| Compound | Space group | Theory | Remark | Formation energy [eV/atom] |
|---|---|---|---|---|
| In2Ga3AlSb6 | P3m1 | r²SCAN+rVV10 | - | -0.17 |
| CuZnH2 | P4/mmm | DFT (PBEsol) | - | 0.48 |
| Ga₆P₃As₂Sb | Cm, #8 | MACE-MPA-0+D3(BJ) (machine-learned potential) | - | -0.30 |
| Fe5Co4Pd | P4/mmm | MACE-MPA-0 (machine-learned potential) | - | -0.03 |
| AuCuCl₂ | P4/mmm, #123 | DFT (PBEsol) | doubtful: it includes the strain energy of another functional's geometry | 0.08 |
| Ta2VCN2 | P3m1 | DFT (PBEsol) | - | -0.97 |
| In4AlSb5 | R3m | DFT-LDA | - | -0.10 |
| Al4P3As | I-42m | DFT-LDA | - | -0.60 |
| NaAuBr₃ | C2/m, #12 | revTPSS | doubtful: it includes the strain energy of another functional's geometry | -0.73 |
| FeCo2Te4 | C2/m | PET-OMat-S (machine-learned potential) | - | -0.12 |
| Ag4CuNiIn2 | Pmm2 | vdW-DF-C09 | - | 0.04 |
| NaTiO₃ | P4mm, #99 | r²SCAN+rVV10 | - | -2.42 |